Relaxed structures from a DFT study of these cases:
- a Si vacancy with added H near the interface of HfO2/SiO2 on Si0.75Ge0.25(001) strained to Si
- a Si vacancy near the interface of HfO2/SiO2 on Si0.75Ge0.25(001) strained to Si

They can include metastable forms and reference structures, such as a clean host or a free molecule. Learned potentials proposed many of the starting structures, and made any amorphous part.

A periodic cell (Ge22H4Hf33O130Si99, charge -3, net moment 1 μB), relaxed in r2SCAN:
288
Lattice="10.8885 0 0 0 10.8885 0 1.0626 -0.3853 38.1647" pbc="T T T"
O 2.846 2.756 0.055
O 8.315 8.125 0.102
Si 4.049 3.856 0.231
Si 9.474 9.268 0.206
Si 1.597 1.744 0.337
Si 2 7.059 0.302
Si 4.073 9.384 0.297
Si 7.204 6.98 0.411
Si 7.497 1.793 0.492
Si 9.139 3.563 0.495
Si 0.243 8.135 1.506
Si 8.506 0.044 1.643
Ge 2.828 0.051 1.557
Si 5.675 2.761 1.616
Si 3.067 5.499 1.643
Ge 5.591 8.177 1.647
Ge 8.302 5.385 1.74
Ge 0.069 2.749 1.773
Si 4.295 1.368 2.959
Ge 1.562 4.202 3.013
Si 9.808 6.786 2.974
Si 1.517 9.514 2.985
Ge 7.021 9.609 2.993
Si 6.918 4.076 3.143
Si 4.336 6.793 3.121
Si 9.763 1.285 3.183
Si 5.614 0.036 4.401
Ge 2.928 2.724 4.382
Si 8.347 2.703 4.448
Si 0.203 5.501 4.449
Si 2.911 8.188 4.383
Ge 8.404 8.15 4.37
Si 5.651 5.454 4.524
Si 0.254 10.836 4.484
Si 1.577 1.356 5.83
Si 6.979 1.361 5.786
Si 4.264 4.089 5.806
Si 9.743 4.092 5.803
Si 1.568 6.844 5.78
Si 7.04 6.811 5.836
Si 4.277 9.532 5.789
Si 9.738 9.516 5.798
Si 2.969 0.04 7.191
Ge 8.359 -0.011 7.178
Ge 5.616 2.716 7.183
Si 11.081 2.711 7.2
Ge 2.908 5.463 7.188
Si 8.408 5.463 7.193
Ge 11.071 8.145 7.198
Si 5.661 8.176 7.179
Si 4.355 1.291 8.619
Si 9.661 1.426 8.592
Si 1.557 4.08 8.583
Ge 7.075 4.061 8.583
Si 4.319 6.801 8.573
Si 9.725 6.797 8.629
Ge 1.564 9.566 8.58
Si 6.945 9.555 8.586
Si 11 0.031 9.924
Si 3.001 2.739 9.903
Si 5.668 5.426 9.946
Si 8.332 8.208 9.947
Si 5.911 0.199 10.035
Si 11.077 5.409 9.982
Ge 2.994 8.19 9.998
Ge 8.064 2.436 10.147
Si 1.571 1.379 11.15
Si 9.615 4.012 11.178
Si 4.484 9.637 11.195
Si 1.568 6.787 11.307
Si 6.995 6.815 11.304
Si 4.485 3.938 11.363
Si 9.542 9.686 11.371
Ge 3.014 0.077 12.491
Ge 11.033 2.66 12.513
Si 3.051 5.446 12.674
Ge 8.367 5.424 12.665
Ge 5.685 8.217 12.728
Si 11.041 8.226 12.661
Si 8.056 0.241 12.832
Si 6.014 2.426 12.764
Si 1.66 9.573 13.847
Ge 1.581 4.043 13.854
Si 4.375 1.287 14.066
Si 9.759 1.316 14.058
Si 9.755 6.827 14.053
Si 4.258 6.877 14.15
Si 7.039 4.046 14.165
Ge 7.033 9.541 14.367
Si 2.688 2.475 15.193
Si 10.98 5.224 15.223
Si 0.571 0.162 15.275
Si 8.801 2.995 15.344
Si 3.24 8.708 15.342
Si 5.868 5.726 15.42
Si 5.019 10.349 15.433
Si 8.266 7.81 15.608
O 1.615 1.349 15.716
O 9.905 4.12 15.865
O 7.081 6.723 15.89
H 0.872 5.856 16.313
O 3.101 3.26 16.566
O 8.255 2.197 16.679
O 11.221 10.253 16.71
O 2.461 8.599 16.83
H 5.212 -0.126 16.858
O 5.146 5.381 16.858
O 8.916 8.032 17.12
Si 1.289 9.353 17.68
Si 2.637 3.333 18.107
O 6.525 3.541 18.06
Si 7.904 2.699 18.164
O 1.113 3.931 18.247
O 10.094 5.882 18.168
Si 5.347 4.63 18.258
Si 9.809 7.468 18.349
O 11.217 8.259 18.402
O 9.264 3.441 18.702
O 2.736 1.863 18.752
O 3.866 4.182 18.782
Si 10.551 4.459 18.81
O 1.992 10.236 18.853
O 7.461 1.476 19.109
O 5.963 5.553 19.45
Si 2.125 0.725 19.707
O 9.007 7.671 19.783
O 0.629 1.262 20.078
O 6.715 10.008 20.092
Si 7.591 0.478 20.357
O 10.775 4.715 20.387
O 9.195 0.201 20.481
Si 6.408 5.15 20.956
O 2.971 0.55 21.065
Si 10.404 0.992 21.186
O 7.855 4.506 21.244
Si 9.226 7.937 21.367
Hf 6.032 8.752 21.433
O 5.308 4.12 21.595
O 6.4 6.621 21.668
O 10.411 8.89 21.695
O 7.193 1.106 21.781
O 3.287 5.707 21.852
O 10.019 2.372 22.025
Hf 9.758 4.421 21.983
O 4.171 8.187 22.038
O 9.355 6.54 22.247
O 7.888 8.527 22.192
O 2.862 3.112 22.316
O 1.57 7.644 22.301
Si 3.919 4.311 22.369
O 10.969 0.216 22.494
Si 3.035 7.142 22.527
O 5.466 10.199 22.702
Hf 3.178 1.06 23.004
O 11.307 4.748 23.317
Hf 0.709 9.198 23.256
O 2.586 9.914 23.424
Hf 7.601 6.598 23.48
O 5.047 1.929 23.599
Hf 6.647 0.787 23.66
O 1.514 1.771 23.853
O 3.893 4.521 24.039
O 6.475 4.984 23.987
Hf 10.412 1.498 24.103
O 8.408 1.977 24.147
O 8.862 4.839 24.114
O 3.36 7.165 24.202
O 5.893 7.582 24.187
Hf 4.445 9.163 24.234
Hf 1.88 3.723 24.371
O 11.466 7.796 24.793
Hf 10.455 5.987 24.876
O 8.732 7.437 24.934
O 10.616 10.563 24.893
O 6.187 10.115 25.044
O 3.71 0.344 25.122
Hf 5.047 5.915 25.144
Hf 7.49 3.574 25.161
O 10.972 3.033 25.434
O 1.389 5.462 25.631
O 6.565 1.652 25.668
Hf 4.478 2.254 25.672
O 5.592 4.023 26.124
O 3.696 8.783 26.148
O 2.656 3.003 26.167
Hf 2.152 7.31 26.154
O 6.686 6.292 26.483
O 3.765 6.031 26.674
O 8.554 9.779 26.67
O 9.792 5.994 26.758
Hf 6.744 -0.217 26.891
Hf 8.283 7.601 26.913
Hf 10.487 10.387 26.935
O 1.417 0.754 26.997
O 1.261 9.105 27.006
Hf 3.023 10.509 26.998
O 7.985 3.757 27.053
O 9.89 1.422 27.208
Hf 0.909 2.699 27.327
O 4.672 0.883 27.453
O 6.459 8.826 27.705
Hf 6.486 4.918 28.031
O 9.963 7.969 28.142
O 1.932 6.904 28.222
O 7.227 1.138 28.346
O 10.35 3.906 28.366
Hf 8.84 2.489 28.513
O 2.165 3.835 28.518
O 4.854 3.72 28.65
Hf 3.37 5.47 28.651
O 8.015 6.175 28.69
Hf 9.941 5.858 28.872
O 5.214 6.405 29.004
O 2.762 9.725 28.975
O 10.605 10.327 29.035
Hf 0.834 8.515 29.106
Hf 5.539 1.89 29.3
O 0.91 1.863 29.507
O 7.264 3.475 29.54
Hf 5.741 8.342 29.524
O 5.369 10.492 29.805
O 3.688 1.507 30.029
O 11.04 6.952 30.252
O 9.254 1.879 30.417
Hf 2.337 2.982 30.355
O 7.361 8.219 30.505
O 2.907 5.136 30.553
Hf 3.56 10.358 30.645
Hf 10.88 0.492 30.724
O 9.508 4.662 30.897
O 4.369 8.473 31.031
O 0.946 9.363 31.027
O 5.821 2.501 31.37
Hf 7.896 3.239 31.518
O 1.928 0.858 31.756
O 1.033 3.697 31.803
Si 10.548 4.505 32.11
Si 7.692 8.411 32.071
O 3.48 3.379 32.227
O 7.051 4.925 32.216
O 9.156 7.859 32.336
Hf 11.151 7.876 32.275
O 9.859 0.084 32.417
O 2.368 7.215 32.415
O 7.436 9.955 32.455
Hf 2.488 5.185 32.608
Si 4.817 2.6 32.656
O 7.787 1.707 32.765
O 11.209 5.821 32.766
O 6.489 7.59 32.892
O 3.195 9.837 32.853
O 4.247 1.117 33.033
Si 8.387 0.248 33.061
Si 2.735 0.476 33.138
O 4.711 5.948 33.089
Hf 4.034 7.954 33.1
O 9.747 3.583 33.216
Si 6.359 5.938 33.232
O 5.427 3.315 33.992
O 11.174 8.72 34.074
O 1.911 0.779 34.456
O 2.429 5.192 34.57
O 7.174 5.839 34.643
O 8.247 0.063 34.683
Si 9.966 3.43 34.876
O 3.403 7.606 34.96
O 11.495 2.879 35.204
O 8.771 2.5 35.402
O 9.622 4.91 35.413
O 9.243 7.464 35.377
O 3.473 2.541 35.465
Si 5.101 2.793 35.524
Si 10.742 8.135 35.511
O 6.179 1.556 35.644
Si 1.944 1.955 35.586
Si 8.472 6.057 35.613
Si 2.429 6.443 35.595
Si 7.792 1.231 35.706
O 11.806 6.968 35.855
O 5.44 3.78 36.775
O 10.804 9.201 36.762
O 1.855 1.26 37.041
O 2.834 5.868 37.059
O 7.855 5.982 37.108
O 8.117 0.759 37.201
H 10.689 3.603 37.332
H 5.786 9.571 37.25
O 4.026 7.9 37.964

A periodic cell (Ge22H4Hf33O130Si99, charge +2), relaxed in r2SCAN:
288
Lattice="10.8885 0 0 0 10.8885 0 1.0626 -0.3853 38.1647" pbc="T T T"
O 2.852 2.778 0.119
Si 4.056 3.879 0.188
O 8.329 8.141 0.17
Si 9.486 9.283 0.167
Si 4.09 9.406 0.243
Si 1.597 1.766 0.3
Si 2.011 7.064 0.252
Si 7.514 1.814 0.442
Si 9.162 3.586 0.446
Si 7.22 6.982 0.374
Ge 2.845 0.067 1.538
Si 0.264 8.155 1.483
Si 8.525 0.071 1.619
Si 5.697 2.794 1.587
Si 3.078 5.519 1.629
Ge 5.602 8.197 1.625
Ge 8.323 5.387 1.733
Ge 0.069 2.772 1.769
Si 4.317 1.396 2.904
Si 9.829 6.801 2.923
Ge 7.036 9.63 2.94
Ge 1.571 4.226 2.968
Si 1.531 9.534 2.952
Si 6.923 4.097 3.122
Si 4.343 6.82 3.089
Si 9.77 1.304 3.162
Ge 8.422 8.172 4.342
Si 5.631 0.059 4.37
Si 8.349 2.722 4.425
Ge 2.953 2.751 4.356
Si 0.205 5.515 4.433
Si 2.92 8.212 4.362
Si 0.27 -0.033 4.457
Si 5.658 5.486 4.503
Si 1.578 6.861 5.741
Si 4.296 9.563 5.741
Si 1.6 1.379 5.78
Si 6.999 1.367 5.754
Si 4.271 4.124 5.779
Si 9.739 4.102 5.76
Si 7.053 6.841 5.797
Si 9.765 9.524 5.761
Si 0.22 2.743 7.141
Ge 5.627 2.726 7.144
Si 5.67 8.214 7.146
Si 2.972 0.047 7.15
Ge 8.387 -0.005 7.155
Ge 2.905 5.495 7.177
Si 8.424 5.489 7.157
Ge 11.083 8.155 7.184
Si 9.783 1.368 8.522
Si 1.531 4.109 8.545
Ge 7.023 4.137 8.51
Si 4.324 6.858 8.526
Ge 1.589 9.578 8.541
Si 4.295 1.369 8.557
Si 9.731 6.803 8.599
Si 7.03 9.519 8.559
Si 5.706 0.041 9.912
Ge 8.369 2.693 9.93
Si 2.958 2.799 9.877
Si 5.635 5.48 9.915
Si 11.088 0.018 9.959
Si 11.083 5.443 9.975
Ge 2.983 8.206 9.99
Si 8.365 8.163 9.975
Si 1.646 1.397 11.179
Si 4.405 4.042 11.284
Si 9.671 4.095 11.297
Si 1.593 6.789 11.322
Si 6.987 6.773 11.303
Si 4.417 9.601 11.304
Si 6.913 1.444 11.352
Si 9.687 9.569 11.352
Ge 3.201 0.287 12.638
Ge 11.072 2.647 12.566
Si 3.042 5.471 12.709
Si 11.112 8.181 12.705
Si 8.272 0.025 12.819
Ge 8.145 5.257 12.781
Ge 5.698 8.175 12.766
Si 1.74 9.656 13.84
Ge 1.562 4.072 13.896
Si 9.679 6.764 14.022
Si 9.78 1.302 14.07
Si 4.238 6.916 14.193
Si 4.663 1.627 14.292
Si 6.626 3.708 14.328
Ge 7.028 9.495 14.366
Si 10.846 5.163 15.231
Si 0.613 0.191 15.288
Si 2.72 2.566 15.274
Si 8.63 2.862 15.376
Si 3.278 8.817 15.383
Si 5.757 5.668 15.497
Si 5.116 10.482 15.496
Si 8.228 7.733 15.616
O 1.699 1.354 15.664
O 9.687 4.081 15.724
O 7.09 6.573 15.773
H 0.692 5.767 16.356
O 3.018 3.388 16.623
O 8.209 2.09 16.741
O 11.221 10.275 16.68
O 2.468 8.661 16.819
O 5.047 5.476 16.942
H 5.457 10.715 16.929
O 8.842 8.002 17.104
Si 1.262 9.369 17.689
O 6.469 3.573 17.928
Si 7.83 2.717 18.201
Si 2.57 3.384 18.186
O 10.023 5.894 18.161
O 1.044 3.97 18.275
Si 5.303 4.642 18.31
O 11.172 8.255 18.322
Si 9.753 7.476 18.367
O 2.661 1.875 18.722
O 9.199 3.475 18.664
O 3.831 4.185 18.849
O 1.943 10.253 18.847
Si 10.479 4.489 18.857
O 7.342 1.572 19.197
O 5.979 5.533 19.465
Si 2.054 0.748 19.704
O 8.977 7.734 19.782
O 11.445 1.276 20.055
O 6.639 10.08 20.144
Si 7.503 0.551 20.436
O 10.707 4.751 20.412
O 9.109 0.283 20.536
O 2.926 0.564 21.038
Si 6.384 5.177 20.999
Si 10.362 1.032 21.21
O 7.821 4.51 21.259
Si 9.18 7.99 21.384
Hf 5.979 8.81 21.491
O 5.272 4.147 21.607
O 6.377 6.662 21.669
O 10.366 8.946 21.703
O 7.09 1.185 21.848
O 3.24 5.747 21.819
Hf 9.697 4.457 22.028
O 4.129 8.223 22.024
O 10.01 2.415 22.055
O 9.301 6.581 22.236
O 7.848 8.582 22.213
O 2.842 3.129 22.327
O 1.533 7.685 22.302
Si 3.873 4.357 22.358
O 10.991 0.266 22.492
Si 2.998 7.177 22.523
O 5.358 10.286 22.747
Hf 3.144 1.025 22.961
O 11.283 4.815 23.313
Hf 0.673 9.221 23.271
O 2.558 9.947 23.444
Hf 7.57 6.647 23.502
Hf 6.563 0.838 23.727
O 4.893 1.96 23.758
O 1.569 1.799 23.883
O 3.821 4.596 24.013
O 6.458 5.013 23.974
Hf 10.415 1.525 24.12
O 8.848 4.864 24.111
O 8.393 1.984 24.177
O 3.331 7.204 24.199
O 5.862 7.621 24.191
Hf 1.83 3.816 24.334
Hf 4.412 9.189 24.291
O 11.45 7.818 24.811
Hf 10.419 6.027 24.901
O 10.617 10.588 24.89
O 8.722 7.453 24.951
Hf 5.024 5.922 25.137
O 6.199 10.134 25.063
O 3.696 0.33 25.209
Hf 7.487 3.605 25.171
O 10.983 3.065 25.413
O 1.366 5.469 25.634
O 6.567 1.662 25.723
Hf 4.528 2.198 25.888
O 2.698 2.999 26.057
O 5.572 4.008 26.083
Hf 2.139 7.309 26.164
O 3.698 8.764 26.19
O 6.686 6.262 26.475
O 3.746 6.019 26.665
O 8.582 9.761 26.685
O 9.771 5.982 26.771
Hf 6.797 -0.262 26.927
Hf 8.279 7.58 26.944
Hf 10.501 10.411 26.941
O 1.434 0.767 27.006
O 1.259 9.108 27.022
O 7.979 3.747 27.065
Hf 2.998 10.467 27.056
O 9.905 1.444 27.185
Hf 0.917 2.706 27.307
O 4.67 0.875 27.512
O 6.483 8.79 27.716
Hf 6.489 4.906 28.043
O 1.92 6.888 28.226
O 9.954 7.932 28.18
O 7.25 1.115 28.358
O 10.371 3.899 28.363
Hf 8.856 2.483 28.527
O 2.222 3.776 28.476
O 4.885 3.645 28.598
Hf 3.355 5.46 28.638
O 8.002 6.158 28.707
Hf 9.934 5.842 28.901
O 5.202 6.368 29.005
O 2.748 9.703 29.015
O 10.6 10.322 29.03
Hf 0.816 8.501 29.124
Hf 5.578 1.866 29.349
O 0.907 1.852 29.508
Hf 5.753 8.304 29.541
O 7.276 3.455 29.558
O 5.385 10.452 29.803
O 3.715 1.487 30.062
Hf 2.342 2.951 30.348
O 11.046 6.929 30.276
O 9.254 1.868 30.432
O 2.889 5.101 30.535
O 7.37 8.186 30.525
Hf 10.88 0.477 30.733
Hf 3.585 10.339 30.662
O 9.514 4.65 30.896
O 4.384 8.445 31.045
O 0.912 9.35 31.038
O 5.839 2.48 31.392
Hf 7.91 3.225 31.535
O 1.931 0.844 31.763
O 1.04 3.677 31.804
Si 10.561 4.49 32.104
Si 7.692 8.397 32.09
O 3.486 3.368 32.226
O 7.061 4.913 32.228
Hf 11.143 7.851 32.268
O 9.865 0.077 32.433
O 2.373 7.2 32.417
O 9.152 7.841 32.38
O 7.435 9.946 32.461
Hf 2.494 5.172 32.591
Si 4.816 2.586 32.657
O 7.794 1.703 32.806
O 11.213 5.799 32.779
O 6.481 7.581 32.91
O 3.206 9.825 32.859
Si 8.39 0.234 33.063
Si 2.738 0.461 33.14
O 4.247 1.115 33.071
O 4.707 5.928 33.095
Hf 4.041 7.939 33.093
O 9.748 3.57 33.213
Si 6.355 5.927 33.229
O 5.429 3.314 33.992
O 11.204 8.7 34.08
O 1.917 0.767 34.468
O 2.411 5.168 34.571
O 8.249 0.043 34.696
O 7.17 5.828 34.653
Si 9.966 3.421 34.858
O 3.405 7.593 34.976
O 11.491 2.877 35.225
O 8.787 2.492 35.437
O 9.627 4.895 35.426
O 9.254 7.457 35.413
O 3.477 2.538 35.508
Si 5.102 2.789 35.502
Si 10.758 8.117 35.495
Si 1.943 1.959 35.562
Si 8.48 6.045 35.585
Si 2.427 6.428 35.568
Si 7.793 1.226 35.683
O 6.181 1.563 35.676
O 11.817 6.967 35.914
O 5.437 3.791 36.765
O 10.803 9.208 36.752
O 1.846 1.277 37.046
O 2.851 5.849 37.051
O 7.871 5.974 37.106
O 8.106 0.75 37.202
H 5.803 9.595 37.205
H 10.763 3.678 37.327
O 4.043 7.912 37.971

A periodic cell (Ge22H4Hf33O130Si99, charge +1, net moment 1 μB), relaxed in HSE06:
288
Lattice="10.8885 0 0 0 10.8885 0 1.0626 -0.3853 38.1647" pbc="T T T"
O 2.841 2.768 0.126
Si 4.047 3.861 0.229
O 8.314 8.137 0.176
Si 9.479 9.269 0.206
Si 1.597 1.747 0.336
Si 2 7.066 0.289
Si 4.07 9.398 0.283
Si 7.205 6.983 0.408
Si 7.498 1.801 0.495
Si 9.133 3.566 0.501
Si 0.247 8.139 1.501
Ge 2.831 0.061 1.554
Si 8.518 0.051 1.636
Si 5.676 2.777 1.613
Si 3.069 5.513 1.635
Ge 5.584 8.182 1.634
Ge 8.296 5.386 1.746
Ge 0.061 2.752 1.772
Si 4.299 1.383 2.941
Ge 1.553 4.22 2.987
Si 9.81 6.79 2.954
Si 1.518 9.522 2.969
Ge 7.018 9.618 2.964
Si 6.906 4.087 3.141
Si 4.33 6.807 3.11
Si 9.763 1.289 3.178
Ge 8.401 8.159 4.338
Si 5.618 0.048 4.369
Ge 2.928 2.746 4.35
Si 8.342 2.709 4.422
Si 0.195 5.51 4.43
Si 2.908 8.204 4.364
Si 5.641 5.473 4.514
Si 0.26 10.841 4.468
Si 1.558 6.859 5.742
Si 4.282 9.56 5.749
Si 1.588 1.37 5.792
Si 6.984 1.36 5.753
Si 4.246 4.113 5.784
Si 9.725 4.097 5.763
Si 7.041 6.828 5.81
Si 9.746 9.51 5.763
Ge 8.37 -0.01 7.142
Si 0.2 2.735 7.135
Ge 5.608 2.715 7.127
Si 5.653 8.205 7.133
Si 2.968 0.049 7.154
Ge 2.887 5.493 7.162
Si 8.406 5.471 7.159
Ge 11.066 8.146 7.173
Si 9.769 1.349 8.515
Si 1.507 4.114 8.53
Ge 6.988 4.114 8.519
Si 4.297 6.862 8.513
Si 7.028 9.5 8.545
Ge 1.573 9.574 8.529
Si 4.296 1.376 8.571
Si 9.717 6.789 8.591
Si 5.685 -0.001 9.901
Si 11.078 0.012 9.936
Ge 8.363 2.695 9.931
Si 2.923 2.796 9.864
Si 5.625 5.506 9.895
Si 11.063 5.436 9.96
Si 8.357 8.149 9.958
Ge 2.963 8.205 9.971
Si 1.617 1.398 11.168
Si 4.181 4.259 11.214
Si 7.123 1.192 11.294
Si 9.67 4.087 11.302
Si 1.543 6.816 11.295
Si 6.97 6.78 11.298
Si 9.708 9.535 11.318
Si 4.396 9.584 11.309
Ge 11.061 2.644 12.532
Ge 3.181 0.286 12.571
Ge 8.137 5.264 12.721
Si 2.941 5.569 12.743
Ge 5.69 8.174 12.737
Si 11.099 8.18 12.69
Si 8.365 -0.08 12.861
Si 1.735 9.659 13.811
Ge 1.538 4.065 13.888
Si 9.66 6.763 13.994
Si 9.803 1.306 14.069
Si 4.676 1.659 14.173
Si 6.607 3.701 14.232
Si 4.24 6.944 14.197
Ge 7.024 9.455 14.369
Si 2.757 2.574 15.213
Si 10.799 5.147 15.187
Si 0.643 0.205 15.255
Si 8.585 2.851 15.314
Si 3.296 8.857 15.345
Si 5.128 10.529 15.411
Si 5.75 5.644 15.453
O 1.776 1.33 15.597
Si 8.215 7.701 15.597
O 9.618 4.085 15.662
O 7.095 6.522 15.742
H 0.618 5.74 16.334
O 3.041 3.356 16.592
O 8.175 2.097 16.696
O 11.253 10.32 16.667
H 5.436 -0.072 16.841
O 2.504 8.713 16.797
O 5.068 5.438 16.911
O 8.834 7.964 17.089
Si 1.282 9.393 17.658
O 6.478 3.558 17.959
Si 2.581 3.371 18.145
Si 7.847 2.707 18.166
O 1.062 3.97 18.248
O 10.055 5.898 18.182
Si 5.31 4.631 18.291
Si 9.774 7.48 18.341
O 11.186 8.266 18.262
O 9.218 3.471 18.612
O 2.65 1.872 18.707
O 3.836 4.172 18.817
Si 10.497 4.475 18.834
O 1.938 10.249 18.854
O 7.4 1.55 19.17
O 5.963 5.53 19.457
Si 2.052 0.75 19.693
O 9.023 7.758 19.77
O 11.444 1.269 20.06
O 6.648 10.085 20.138
Si 7.514 0.552 20.427
O 10.707 4.694 20.398
O 9.115 0.273 20.57
O 2.927 0.584 21.027
Si 6.378 5.178 20.986
Si 10.371 1.028 21.22
O 7.814 4.516 21.258
Si 9.192 7.985 21.376
Hf 5.985 8.805 21.472
O 5.266 4.159 21.609
O 6.371 6.66 21.66
O 7.079 1.194 21.828
O 3.239 5.76 21.833
O 10.36 8.938 21.753
Hf 9.696 4.454 22.017
O 4.141 8.228 22.025
O 10.015 2.407 22.066
O 9.3 6.57 22.214
O 7.849 8.562 22.19
O 2.845 3.147 22.34
O 1.549 7.703 22.312
Si 3.875 4.372 22.367
O 11.01 0.268 22.499
Si 3.01 7.191 22.532
O 5.395 10.265 22.749
Hf 3.134 1.036 22.949
O 11.27 4.807 23.319
Hf 0.688 9.231 23.289
O 2.581 9.959 23.442
Hf 7.571 6.644 23.49
Hf 6.57 0.844 23.713
O 4.885 1.941 23.749
O 1.572 1.814 23.879
O 3.827 4.607 24.018
O 6.464 5.018 23.987
Hf 10.425 1.537 24.122
O 8.847 4.868 24.107
O 8.396 1.988 24.178
O 3.344 7.218 24.204
O 5.872 7.616 24.199
Hf 1.833 3.826 24.344
Hf 4.429 9.198 24.298
O 11.455 7.825 24.822
Hf 10.419 6.031 24.901
O 8.723 7.441 24.946
O 10.631 10.605 24.9
O 6.208 10.15 25.068
O 3.701 0.33 25.227
Hf 7.487 3.611 25.182
Hf 5.034 5.923 25.152
O 10.996 3.062 25.423
O 1.368 5.481 25.625
O 6.565 1.676 25.704
Hf 4.529 2.19 25.88
O 2.703 3.002 26.056
O 5.574 4.009 26.09
Hf 2.147 7.314 26.175
O 3.699 8.773 26.193
O 6.69 6.266 26.49
O 3.748 6.027 26.671
O 8.598 9.763 26.688
O 9.776 5.991 26.773
Hf 6.814 -0.253 26.93
Hf 8.292 7.578 26.949
O 1.447 0.769 27.021
O 1.271 9.115 27.037
Hf 10.517 10.423 26.954
O 7.976 3.751 27.076
Hf 3.008 10.468 27.077
O 9.921 1.452 27.206
Hf 0.926 2.706 27.325
O 4.681 0.89 27.513
O 6.501 8.809 27.729
Hf 6.501 4.915 28.06
O 1.931 6.894 28.231
O 9.966 7.927 28.186
O 7.253 1.132 28.353
O 10.377 3.908 28.367
Hf 8.863 2.492 28.543
O 2.234 3.776 28.484
O 4.901 3.668 28.623
Hf 3.367 5.462 28.653
O 8.015 6.169 28.71
Hf 9.946 5.852 28.911
O 5.208 6.386 29.011
O 2.76 9.71 29.036
O 10.613 10.321 29.034
Hf 0.823 8.504 29.138
Hf 5.587 1.876 29.364
O 0.914 1.86 29.524
O 7.288 3.459 29.573
Hf 5.764 8.322 29.557
O 5.395 10.469 29.806
O 3.726 1.499 30.066
O 11.055 6.93 30.278
O 9.258 1.864 30.433
Hf 2.35 2.961 30.365
O 2.889 5.097 30.539
O 7.375 8.206 30.543
Hf 10.885 0.477 30.745
Hf 3.602 10.355 30.683
O 9.534 4.638 30.922
O 0.897 9.35 31.047
O 4.407 8.471 31.061
O 5.85 2.483 31.409
Hf 7.922 3.229 31.559
O 1.941 0.837 31.767
O 1.06 3.678 31.826
Si 10.579 4.484 32.132
Si 7.709 8.401 32.107
O 3.506 3.379 32.226
O 7.071 4.912 32.252
Hf 11.155 7.853 32.298
O 9.875 0.087 32.441
O 2.394 7.204 32.425
O 9.167 7.841 32.372
O 7.46 9.945 32.487
Hf 2.512 5.179 32.614
Si 4.824 2.589 32.674
O 7.812 1.701 32.806
O 11.237 5.801 32.779
O 6.504 7.582 32.923
O 3.213 9.832 32.864
Si 8.408 0.239 33.087
O 4.246 1.114 33.053
O 4.729 5.943 33.109
Hf 4.055 7.944 33.12
Si 2.74 0.464 33.152
O 9.776 3.573 33.244
Si 6.376 5.933 33.254
O 5.424 3.301 34.014
O 11.191 8.697 34.1
O 1.919 0.773 34.471
O 2.435 5.189 34.581
O 8.264 0.052 34.713
O 7.186 5.835 34.67
Si 9.984 3.418 34.897
O 3.42 7.6 34.984
O 11.508 2.871 35.253
O 8.801 2.484 35.442
O 9.628 4.89 35.448
O 9.266 7.446 35.423
O 3.486 2.517 35.512
Si 5.109 2.775 35.535
Si 10.761 8.118 35.527
Si 1.954 1.942 35.597
Si 8.487 6.044 35.623
Si 2.444 6.439 35.595
Si 7.806 1.226 35.716
O 6.196 1.556 35.675
O 11.831 6.971 35.905
O 5.439 3.764 36.797
O 10.808 9.191 36.783
O 1.865 1.245 37.06
O 2.854 5.864 37.069
O 7.868 5.978 37.127
O 8.11 0.762 37.228
H 5.788 9.588 37.247
H 10.697 3.63 37.357
O 4.009 7.926 37.991
